Calculated properties

Formula  System  Method  Remark  Smallest-magnitude principal component of the indium-115 hyperfine interaction [MHz]  A(¹¹⁵In) principal value (second largest in magnitude) [MHz]  Largest-magnitude principal component of the indium-115 hyperfine interaction [MHz]
bixbyite indium(III) oxide  Ca on the In site (CaIn), charge +1, spin 1, on the In site with 6 O at a mean 2.18 Å, about Ci symmetry, nucleus: In with 6 O at 2.14 to 2.20 Å, 2.15 Å from the atom with the most spin, mean of 2 alike  HSE  a lower, rearranged state exists; the isotropic part lacks core polarization  -75.4  -76.3  -81.8